{"compound": "titanium disilicide (TiSi2)", "space_group": "Cmcm", "system": "I_i migration, in its stable configuration I displaces Si and occupies its site, along [001], where diffusion is fastest", "method": "PBEsol + harmonic transition-state theory on rescaled r2SCAN geometries and vibrations", "remark": "not checked against measurements; the lowest interstitial has a host atom off its site, which may take a high barrier to reach; the small cell strains the interstitial, raising its energy; the small cell strains the saddle, raising its energy; a lower path may have been missed; most of the impurity would be trapped at vacancies, so a measured diffusivity would be lower; reaching this path from the most stable site may cost more", "log10 of the diffusion coefficient in m²/s at 100 °C": -38.5, "log10 of the diffusion coefficient in m²/s at 400 °C": -24.4, "log10 of the diffusion coefficient in m²/s at 800 °C": -17.9, "activation energy for diffusion from the Arrhenius slope at 400 °C [eV]": 2.34, "log₁₀ of the diffusivity prefactor in m²/s at 400 °C": -6.9}
{"compound": "tantalum (Ta)", "space_group": "P4_2/mnm", "system": "B_i migration, direction of minimum diffusion coefficient: [001]", "method": "r2SCAN+rVV10 + harmonic transition-state theory on rescaled r2SCAN geometries and vibrations", "remark": "the same calculation in r2SCAN missed its lab check on diffusivities", "log10 of the diffusion coefficient in m²/s at 100 °C": -21.2, "log10 of the diffusion coefficient in m²/s at 400 °C": -14.5, "log10 of the diffusion coefficient in m²/s at 800 °C": -11.4, "activation energy for diffusion from the Arrhenius slope at 400 °C [eV]": 1.11, "log₁₀ of the diffusivity prefactor in m²/s at 400 °C": -6.1}
{"compound": "rhodium silicide (RhSi)", "space_group": "Pnma", "system": "I_i migration, ground state I_Si with the Si atom pushed out, slow axis [100]", "method": "r2SCAN + harmonic transition-state theory", "remark": "not checked against measurements; the lowest interstitial has a host atom off its site, which may take a high barrier to reach; the small cell strains the interstitial, raising its energy; the small cell strains the saddle, raising its energy; one saddle of the network is mostly a move of host atoms, with an assumed prefactor; a lower path may have been missed; most of the impurity would be trapped at vacancies, so a measured diffusivity would be lower", "log10 of the diffusion coefficient in m²/s at 100 °C": -49.4, "log10 of the diffusion coefficient in m²/s at 400 °C": -30.3, "log10 of the diffusion coefficient in m²/s at 800 °C": -21.4, "activation energy for diffusion from the Arrhenius slope at 400 °C [eV]": 3.17, "log₁₀ of the diffusivity prefactor in m²/s at 400 °C": -6.5}
{"compound": "tungsten carbide (WC)", "space_group": "P-6m2", "system": "B_i migration, B onto C site with C pushed out, fastest direction in the (001) plane", "method": "RPBE + harmonic transition-state theory on rescaled r2SCAN geometries and vibrations", "remark": "not checked against measurements; a lower path may have been missed", "log10 of the diffusion coefficient in m²/s at 100 °C": -62.0, "log10 of the diffusion coefficient in m²/s at 400 °C": -37.1, "log10 of the diffusion coefficient in m²/s at 800 °C": -25.5, "activation energy for diffusion from the Arrhenius slope at 400 °C [eV]": 4.15, "log₁₀ of the diffusivity prefactor in m²/s at 400 °C": -6.0}
{"compound": "HfB2", "space_group": "P6/mmm", "system": "F migration by the interstitial mechanism, in the slowest direction, along [001]", "method": "RPBE + harmonic transition-state theory on rescaled r2SCAN geometries and vibrations", "remark": "not checked against measurements; most of the impurity would be trapped at vacancies, so a measured diffusivity would be lower", "log10 of the diffusion coefficient in m²/s at 100 °C": -30.4, "log10 of the diffusion coefficient in m²/s at 400 °C": -19.2, "log10 of the diffusion coefficient in m²/s at 800 °C": -14.0, "activation energy for diffusion from the Arrhenius slope at 400 °C [eV]": 1.86, "log₁₀ of the diffusivity prefactor in m²/s at 400 °C": -5.3}
{"compound": "Ru2Al3 intermetallic", "space_group": "I4/mmm", "system": "P_i migration, direction of minimum diffusion coefficient: [001]", "method": "PBEsol + harmonic transition-state theory on rescaled r2SCAN geometries and vibrations", "remark": "not checked against measurements; most of the impurity would be trapped at vacancies, so a measured diffusivity would be lower", "log10 of the diffusion coefficient in m²/s at 100 °C": -37.8, "log10 of the diffusion coefficient in m²/s at 400 °C": -23.4, "log10 of the diffusion coefficient in m²/s at 800 °C": -16.7, "activation energy for diffusion from the Arrhenius slope at 400 °C [eV]": 2.39, "log₁₀ of the diffusivity prefactor in m²/s at 400 °C": -5.5}
{"compound": "iridium oxide (IrO2)", "space_group": "P4_2/mnm", "system": "He_i migration, along [001], the fastest diffusion direction", "method": "RPBE + harmonic transition-state theory on rescaled r2SCAN geometries and vibrations", "remark": "not checked against measurements; rough, as the barrier is comparable to kT", "log10 of the diffusion coefficient in m²/s at 100 °C": -7.5, "log10 of the diffusion coefficient in m²/s at 400 °C": -7.2, "log10 of the diffusion coefficient in m²/s at 800 °C": -7.1, "activation energy for diffusion from the Arrhenius slope at 400 °C [eV]": 0.05, "log₁₀ of the diffusivity prefactor in m²/s at 400 °C": -6.9}
{"compound": "TiAlN2 (titanium aluminum nitride)", "space_group": "I4_1/amd", "system": "I_i migration, ground state I_N with the N atom pushed out, slow axis [001]", "method": "PBEsol + harmonic transition-state theory on rescaled r2SCAN geometries and vibrations", "remark": "not checked against measurements; the small cell strains the interstitial, raising its energy; the small cell strains the saddle, raising its energy; one saddle of the network is mostly a move of host atoms, with an assumed prefactor; a lower path may have been missed; most of the impurity would be trapped at vacancies, so a measured diffusivity would be lower; reaching this path from the most stable site may cost more", "log10 of the diffusion coefficient in m²/s at 100 °C": -62.2, "log10 of the diffusion coefficient in m²/s at 400 °C": -37.5, "log10 of the diffusion coefficient in m²/s at 800 °C": -26.1, "activation energy for diffusion from the Arrhenius slope at 400 °C [eV]": 4.09, "log₁₀ of the diffusivity prefactor in m²/s at 400 °C": -6.8}
{"compound": "RuTi intermetallic", "space_group": "Pm-3m", "system": "F_i migration", "method": "RPBE + harmonic transition-state theory on rescaled r2SCAN geometries and vibrations", "remark": "not checked against measurements; most of the impurity would be trapped at vacancies, so a measured diffusivity would be lower", "log10 of the diffusion coefficient in m²/s at 100 °C": -13.6, "log10 of the diffusion coefficient in m²/s at 400 °C": -10.8, "log10 of the diffusion coefficient in m²/s at 800 °C": -9.6, "activation energy for diffusion from the Arrhenius slope at 400 °C [eV]": 0.45, "log₁₀ of the diffusivity prefactor in m²/s at 400 °C": -7.5}
{"compound": "tungsten disilicide (WSi2)", "space_group": "I4/mmm", "system": "H_i migration, over-barrier hopping only, along the fastest axis, (001) in-plane", "method": "RPBE + harmonic transition-state theory on rescaled r2SCAN geometries and vibrations", "remark": "not checked against measurements", "log10 of the diffusion coefficient in m²/s at 100 °C": -10.7, "log10 of the diffusion coefficient in m²/s at 400 °C": -8.6, "log10 of the diffusion coefficient in m²/s at 800 °C": -7.6, "activation energy for diffusion from the Arrhenius slope at 400 °C [eV]": 0.34, "log₁₀ of the diffusivity prefactor in m²/s at 400 °C": -6.0}
{"compound": "RhAl", "space_group": "Pm-3m", "system": "He migration by the interstitial mechanism", "method": "PBEsol + harmonic transition-state theory on rescaled r2SCAN geometries and vibrations", "remark": "not checked against measurements; most of the impurity would be trapped at vacancies, so a measured diffusivity would be lower", "log10 of the diffusion coefficient in m²/s at 100 °C": -11.6, "log10 of the diffusion coefficient in m²/s at 400 °C": -9.2, "log10 of the diffusion coefficient in m²/s at 800 °C": -8.1, "activation energy for diffusion from the Arrhenius slope at 400 °C [eV]": 0.41, "log₁₀ of the diffusivity prefactor in m²/s at 400 °C": -6.1}
{"compound": "VSi2", "space_group": "P6222", "system": "B migration by the interstitial mechanism, in the slowest direction, within the (001) plane", "method": "r2SCAN + harmonic transition-state theory", "remark": "not checked against measurements; most of the impurity would be trapped at vacancies, so a measured diffusivity would be lower; reaching this path from the most stable site may cost more", "log10 of the diffusion coefficient in m²/s at 100 °C": -38.7, "log10 of the diffusion coefficient in m²/s at 400 °C": -24.1, "log10 of the diffusion coefficient in m²/s at 800 °C": -17.3, "activation energy for diffusion from the Arrhenius slope at 400 °C [eV]": 2.43, "log₁₀ of the diffusivity prefactor in m²/s at 400 °C": -5.9}
{"compound": "ditantalum nitride (Ta2N)", "space_group": "P-31m", "system": "B_i migration, ground state B_N with the N atom pushed out, slow axis [001]", "method": "RPBE + harmonic transition-state theory on rescaled r2SCAN geometries and vibrations", "remark": "not checked against measurements; the lowest interstitial has a host atom off its site, which may take a high barrier to reach; in the undisturbed crystal it would dissolve less, bind to vacancies more strongly and perhaps move faster; reaching this path from the most stable site may cost more", "log10 of the diffusion coefficient in m²/s at 100 °C": -51.4, "log10 of the diffusion coefficient in m²/s at 400 °C": -31.1, "log10 of the diffusion coefficient in m²/s at 800 °C": -21.7, "activation energy for diffusion from the Arrhenius slope at 400 °C [eV]": 3.37, "log₁₀ of the diffusivity prefactor in m²/s at 400 °C": -5.8}
{"compound": "IrAl intermetallic", "space_group": "Pm-3m", "system": "I_i migration", "method": "RPBE + harmonic transition-state theory on rescaled r2SCAN geometries and vibrations", "remark": "not checked against measurements; the real crystal is probably full of vacancies, unlike this ideal one; the small cell strains the interstitial, raising its energy; the small cell strains the saddle, raising its energy; most of the impurity would be trapped at vacancies, so a measured diffusivity would be lower", "log10 of the diffusion coefficient in m²/s at 100 °C": -22.0, "log10 of the diffusion coefficient in m²/s at 400 °C": -15.3, "log10 of the diffusion coefficient in m²/s at 800 °C": -12.1, "activation energy for diffusion from the Arrhenius slope at 400 °C [eV]": 1.12, "log₁₀ of the diffusivity prefactor in m²/s at 400 °C": -6.9}
{"compound": "iron (Fe)", "space_group": "Im-3m", "system": "Cl_i migration, ferromagnetic state", "method": "RPBE + harmonic transition-state theory", "remark": "not checked against measurements; the small cell strains the interstitial, raising its energy; the small cell strains the saddle, raising its energy; most of the impurity would be trapped at vacancies, so a measured diffusivity would be lower", "log10 of the diffusion coefficient in m²/s at 100 °C": -9.5, "log10 of the diffusion coefficient in m²/s at 400 °C": -8.4, "log10 of the diffusion coefficient in m²/s at 800 °C": -7.9, "activation energy for diffusion from the Arrhenius slope at 400 °C [eV]": 0.18, "log₁₀ of the diffusivity prefactor in m²/s at 400 °C": -7.0}
{"compound": "molybdenum mononitride (MoN)", "space_group": "Pnma", "system": "Cl_i migration, ground state Cl_N with the N atom pushed out, slow axis [001]", "method": "RPBE + harmonic transition-state theory on rescaled r2SCAN geometries and vibrations", "remark": "not checked against measurements; the small cell strains the interstitial, raising its energy; the small cell strains the saddle, raising its energy; an unconverged hop may be higher; a lower path may have been missed; most of the impurity would be trapped at vacancies, so a measured diffusivity would be lower", "log10 of the diffusion coefficient in m²/s at 100 °C": -70.1, "log10 of the diffusion coefficient in m²/s at 400 °C": -41.6, "log10 of the diffusion coefficient in m²/s at 800 °C": -28.5, "activation energy for diffusion from the Arrhenius slope at 400 °C [eV]": 4.72, "log₁₀ of the diffusivity prefactor in m²/s at 400 °C": -6.3}
{"compound": "an extra S atom in amorphous Ti37Al27C36", "system": "mean over cells, no tunneling", "method": "r2SCAN + harmonic transition-state theory", "remark": "not checked against measurements; a site's energy may be too low, if the glass itself settled; a cell of the glass isn't fully settled; the settled glass's own saddles weren't calculated, which makes the barrier unsure; a most stable site has a host atom moved to another place, and a lower one may have been missed; mostly host atoms move at a saddle, so the prefactor is poor; the glass itself settled at a site, which makes this unsure; for H in metallic glasses such barriers are mostly above the measured ones; a learned potential made the glass; may be off by several orders of magnitude", "log₁₀ D (D in m²/s) at 25 °C": -44.3, "log₁₀ D (D in m²/s) at 100 °C": -36.8, "log₁₀ D (D in m²/s) at 400 °C": -23.3}
{"compound": "diniobium nitride (Nb2N)", "space_group": "P-31m", "system": "O_i migration, direction of minimum diffusion coefficient: [001]", "method": "r2SCAN + harmonic transition-state theory", "remark": "not checked against measurements", "log10 of the diffusion coefficient in m²/s at 100 °C": -42.4, "log10 of the diffusion coefficient in m²/s at 400 °C": -26.2, "log10 of the diffusion coefficient in m²/s at 800 °C": -18.6, "activation energy for diffusion from the Arrhenius slope at 400 °C [eV]": 2.70, "log₁₀ of the diffusivity prefactor in m²/s at 400 °C": -5.9}
{"compound": "molybdenum disilicide (MoSi2)", "space_group": "I4/mmm", "system": "Cl_i migration, Cl onto Si site with Si pushed out, fastest direction in the (001) plane", "method": "RPBE + harmonic transition-state theory on rescaled r2SCAN geometries and vibrations", "remark": "not checked against measurements; one saddle of the network is mostly a move of host atoms, with an assumed prefactor; most of the impurity would be trapped at vacancies, so a measured diffusivity would be lower", "log10 of the diffusion coefficient in m²/s at 100 °C": -23.6, "log10 of the diffusion coefficient in m²/s at 400 °C": -15.9, "log10 of the diffusion coefficient in m²/s at 800 °C": -12.4, "activation energy for diffusion from the Arrhenius slope at 400 °C [eV]": 1.28, "log₁₀ of the diffusivity prefactor in m²/s at 400 °C": -6.3}
{"compound": "an extra C atom in amorphous Ir45Ta55", "system": "mean over cells, no tunneling", "method": "r2SCAN + harmonic transition-state theory", "remark": "not checked against measurements; for H in metallic glasses such barriers are mostly above the measured ones; a learned potential made the glass; may be off by several orders of magnitude", "log₁₀ D (D in m²/s) at 25 °C": -53.9, "log₁₀ D (D in m²/s) at 100 °C": -44.4, "log₁₀ D (D in m²/s) at 400 °C": -27.5}
{"compound": "excess sulfur atom in a-Ta4N5", "system": "mean of per-cell values, not corrected for tunneling", "method": "RPBE + harmonic transition-state theory on rescaled r2SCAN geometries and vibrations", "remark": "not checked against measurements; a most stable site has a host atom moved to another place, and a lower one may have been missed; a site's energy may be too low, if the glass itself settled; mostly host atoms move at a saddle, so the prefactor is poor; leaves out a cell with no converged saddle; for H in metallic glasses such barriers are mostly above the measured ones; a learned potential made the glass; may be off by several orders of magnitude", "log₁₀ D (D in m²/s) at 25 °C": -72.9, "log₁₀ D (D in m²/s) at 100 °C": -59.6, "log₁₀ D (D in m²/s) at 400 °C": -36.1}
{"compound": "tantalum nitride (TaN)", "space_group": "P-62m", "system": "F_i migration, F takes an N lattice site and ejects that atom along the path, minimum over directions, near-isotropic", "method": "r2SCAN + harmonic transition-state theory", "remark": "not checked against measurements; a lower path may have been missed", "log10 of the diffusion coefficient in m²/s at 100 °C": -67.0, "log10 of the diffusion coefficient in m²/s at 400 °C": -39.7, "log10 of the diffusion coefficient in m²/s at 800 °C": -27.0, "activation energy for diffusion from the Arrhenius slope at 400 °C [eV]": 4.53, "log₁₀ of the diffusivity prefactor in m²/s at 400 °C": -5.8}
{"compound": "Ta4N5", "space_group": "I4/m", "system": "B migration by the interstitial mechanism, in the fastest direction, along [001]", "method": "r2SCAN+rVV10 + harmonic transition-state theory on rescaled r2SCAN geometries and vibrations", "remark": "not checked against measurements; the barrier for three-dimensional diffusion is at rougher settings; one hop wasn't confirmed by a DFT saddle, so a barrier may be higher; a lower path may have been missed; most of the impurity would be trapped at vacancies, so a measured diffusivity would be lower", "log10 of the diffusion coefficient in m²/s at 100 °C": -37.3, "log10 of the diffusion coefficient in m²/s at 400 °C": -23.3, "log10 of the diffusion coefficient in m²/s at 800 °C": -16.9, "activation energy for diffusion from the Arrhenius slope at 400 °C [eV]": 2.32, "log₁₀ of the diffusivity prefactor in m²/s at 400 °C": -6.0}
{"compound": "ruthenium dioxide (RuO2)", "space_group": "P4_2/mnm", "system": "C_i migration, in the (001) plane, where transport is slowest", "method": "PBEsol + harmonic transition-state theory on rescaled r2SCAN geometries and vibrations", "remark": "not checked against measurements; run without spin, though r2SCAN would give the crystal moments; one hop wasn't confirmed by a DFT saddle, so a barrier may be higher; most of the impurity would be trapped at vacancies, so a measured diffusivity would be lower", "log10 of the diffusion coefficient in m²/s at 100 °C": -22.5, "log10 of the diffusion coefficient in m²/s at 400 °C": -15.4, "log10 of the diffusion coefficient in m²/s at 800 °C": -12.2, "activation energy for diffusion from the Arrhenius slope at 400 °C [eV]": 1.17, "log₁₀ of the diffusivity prefactor in m²/s at 400 °C": -6.7}
{"compound": "palladium (Pd)", "space_group": "Fm-3m", "system": "He_i migration", "method": "r2SCAN+rVV10 + harmonic transition-state theory on rescaled r2SCAN geometries and vibrations", "remark": "not checked against measurements; run without spin, though r2SCAN would give the crystal moments; rough, as the barrier is comparable to kT; most of the impurity would be trapped at vacancies, so a measured diffusivity would be lower", "log10 of the diffusion coefficient in m²/s at 100 °C": -8.2, "log10 of the diffusion coefficient in m²/s at 400 °C": -8.0, "log10 of the diffusion coefficient in m²/s at 800 °C": -8.0, "activation energy for diffusion from the Arrhenius slope at 400 °C [eV]": 0.01, "log₁₀ of the diffusivity prefactor in m²/s at 400 °C": -7.9}
{"compound": "Ti2AlN", "space_group": "P63/mmc", "system": "C migration by the interstitial mechanism, at rest C takes a site of N and pushes that atom out, in the slowest direction, along [001]", "method": "PBEsol + harmonic transition-state theory on rescaled r2SCAN geometries and vibrations", "remark": "not checked against measurements; the lowest interstitial has a host atom off its site, which may take a high barrier to reach; in the undisturbed crystal it would dissolve less, bind to vacancies more strongly and perhaps move faster; reaching this path from the most stable site may cost more", "log10 of the diffusion coefficient in m²/s at 100 °C": -65.3, "log10 of the diffusion coefficient in m²/s at 400 °C": -38.7, "log10 of the diffusion coefficient in m²/s at 800 °C": -26.4, "activation energy for diffusion from the Arrhenius slope at 400 °C [eV]": 4.42, "log₁₀ of the diffusivity prefactor in m²/s at 400 °C": -5.6}
{"compound": "molybdenum phosphide (MoP)", "space_group": "P-6m2", "system": "O_i migration, highest-D direction, nearly independent of orientation", "method": "RPBE + harmonic transition-state theory on rescaled r2SCAN geometries and vibrations", "remark": "not checked against measurements", "log10 of the diffusion coefficient in m²/s at 100 °C": -34.1, "log10 of the diffusion coefficient in m²/s at 400 °C": -21.4, "log10 of the diffusion coefficient in m²/s at 800 °C": -15.4, "activation energy for diffusion from the Arrhenius slope at 400 °C [eV]": 2.12, "log₁₀ of the diffusivity prefactor in m²/s at 400 °C": -5.5}
{"compound": "tantalum hemicarbide (Ta2C)", "space_group": "P-3m1", "system": "Cl_i migration, ground state Cl_C with the C atom pushed out, slow axis [001]", "method": "r2SCAN + harmonic transition-state theory", "remark": "not checked against measurements; the lowest interstitial has a host atom off its site, which may take a high barrier to reach; in the undisturbed crystal it would dissolve less, bind to vacancies more strongly and perhaps move faster; one saddle of the network is mostly a move of host atoms, with an assumed prefactor; one hop wasn't confirmed by a DFT saddle, so a barrier may be higher; most of the impurity would be trapped at vacancies, so a measured diffusivity would be lower; reaching this path from the most stable site may cost more", "log10 of the diffusion coefficient in m²/s at 100 °C": -56.8, "log10 of the diffusion coefficient in m²/s at 400 °C": -34.6, "log10 of the diffusion coefficient in m²/s at 800 °C": -24.3, "activation energy for diffusion from the Arrhenius slope at 400 °C [eV]": 3.69, "log₁₀ of the diffusivity prefactor in m²/s at 400 °C": -7.0}
{"compound": "dinickel silicide (Ni2Si)", "space_group": "Pnma", "system": "S_i migration, along [010], the fastest diffusion direction", "method": "r2SCAN+rVV10 + harmonic transition-state theory on rescaled r2SCAN geometries and vibrations", "remark": "not checked against measurements; the small cell strains the interstitial, raising its energy; the small cell strains the saddle, raising its energy; an unconverged hop may be higher; most of the impurity would be trapped at vacancies, so a measured diffusivity would be lower", "log10 of the diffusion coefficient in m²/s at 100 °C": -8.9, "log10 of the diffusion coefficient in m²/s at 400 °C": -8.0, "log10 of the diffusion coefficient in m²/s at 800 °C": -7.7, "activation energy for diffusion from the Arrhenius slope at 400 °C [eV]": 0.13, "log₁₀ of the diffusivity prefactor in m²/s at 400 °C": -7.0}
{"compound": "Re", "space_group": "P63/mmc", "system": "O migration by the interstitial mechanism, in the slowest direction, within the (001) plane", "method": "PBEsol + harmonic transition-state theory on rescaled r2SCAN geometries and vibrations", "remark": "the same calculation in r2SCAN missed its lab check on diffusivities; reaching this path from the most stable site may cost more", "log10 of the diffusion coefficient in m²/s at 100 °C": -26.2, "log10 of the diffusion coefficient in m²/s at 400 °C": -17.3, "log10 of the diffusion coefficient in m²/s at 800 °C": -13.1, "activation energy for diffusion from the Arrhenius slope at 400 °C [eV]": 1.49, "log₁₀ of the diffusivity prefactor in m²/s at 400 °C": -6.1}
{"compound": "excess carbon atom in a-Ta4N", "system": "mean of per-cell values, not corrected for tunneling", "method": "r2SCAN + harmonic transition-state theory", "remark": "not checked against measurements; a cell of the glass isn't fully settled; the settled glass's own saddles weren't calculated, which makes the barrier unsure; a most stable site has a host atom moved to another place, and a lower one may have been missed; the glass itself settled at a site, which makes this unsure; for H in metallic glasses such barriers are mostly above the measured ones; a learned potential made the glass; may be off by several orders of magnitude", "log₁₀ D (D in m²/s) at 25 °C": -48.8, "log₁₀ D (D in m²/s) at 100 °C": -40.3, "log₁₀ D (D in m²/s) at 400 °C": -25.2}
{"compound": "OsAl intermetallic", "space_group": "Pm-3m", "system": "He_i migration", "method": "RPBE + harmonic transition-state theory on rescaled r2SCAN geometries and vibrations", "remark": "not checked against measurements; most of the impurity would be trapped at vacancies, so a measured diffusivity would be lower", "log10 of the diffusion coefficient in m²/s at 100 °C": -15.2, "log10 of the diffusion coefficient in m²/s at 400 °C": -11.3, "log10 of the diffusion coefficient in m²/s at 800 °C": -9.4, "activation energy for diffusion from the Arrhenius slope at 400 °C [eV]": 0.66, "log₁₀ of the diffusivity prefactor in m²/s at 400 °C": -6.3}